DFT results

crystal	symmetry	theory	result
C2H4Cl2Pt	No. 2	r²SCAN+rVV10	mean Bader charge (Pt) 0.64 e; mean Bader charge (C) -0.09 e; mean Bader charge (H) 0.10 e; mean Bader charge (Cl) -0.42 e
In5Pt	No. 140	r2SCAN	mean Bader charge (Pt) -1.25 e; mean Bader charge (In) 0.25 e
Bi2InO6Tl	No. 146	r2SCAN	mean Bader charge (Tl) 1.59 e; mean Bader charge (Bi) 1.92 e; mean Bader charge (In) 1.94 e; mean Bader charge (O) -1.23 e
Cs6I4S	No. 167	r²SCAN+rVV10	mean Bader charge (Cs) 0.79 e; mean Bader charge (S) -1.45 e; mean Bader charge (I) -0.82 e
ordered Mg0.5Zn0.5	No. 221	r2SCAN	mean Bader charge (Mg) 1.54 e; mean Bader charge (Zn) -1.54 e
CrIr12Ti3	No. 123	r2SCAN	mean Bader charge (Ti) 1.64 e; mean Bader charge (Cr) 1.15 e; mean Bader charge (Ir) -0.51 e
PdSe3SrY	No. 63	r2SCAN	mean Bader charge (Sr) 1.52 e; mean Bader charge (Y) 1.93 e; mean Bader charge (Pd) -0.15 e; mean Bader charge (Se) -1.10 e
Mg3Pd2PtY3	No. 189	r2SCAN	mean Bader charge (Y) 1.61 e; mean Bader charge (Mg) 1.39 e; mean Bader charge (Pd) -2.68 e; mean Bader charge (Pt) -3.64 e
ZnV2O(PO4)2	Pnma	r²SCAN+U	mean Bader charge (Zn) 1.47 e; mean Bader charge (V) 2.01 e; mean Bader charge (P) 3.88 e; mean Bader charge (O) -1.47 e
Cu2GaS3	No. 9	r2SCAN	mean Bader charge (Cu) 0.61 e; mean Bader charge (Ga) 1.29 e; mean Bader charge (S) -0.84 e
RbK2AlP2	Ibam	r²SCAN+rVV10	mean Bader charge (Rb) 0.71 e; mean Bader charge (K) 0.75 e; mean Bader charge (Al) 2.06 e; mean Bader charge (P) -2.14 e
PtSe4Sn	No. 12	r²SCAN+rVV10	mean Bader charge (Pt) 0.19 e; mean Bader charge (Sn) 1.34 e; mean Bader charge (Se) -0.38 e
CrNaS4Ti	No. 8	r2SCAN	mean Bader charge (Na) 0.87 e; mean Bader charge (Cr) 1.40 e; mean Bader charge (Ti) 1.89 e; mean Bader charge (S) -1.04 e
NiVZn2	No. 123	r2SCAN	mean Bader charge (V) 0.60 e; mean Bader charge (Ni) -0.26 e; mean Bader charge (Zn) -0.17 e
Ga3Pd4Y2	No. 64	r2SCAN	mean Bader charge (Y) 1.74 e; mean Bader charge (Pd) -0.97 e; mean Bader charge (Ga) 0.13 e
Ir4PtIn5	P4/mmm	r2SCAN	mean Bader charge (Ir) -0.91 e; mean Bader charge (Pt) -0.83 e; mean Bader charge (In) 0.90 e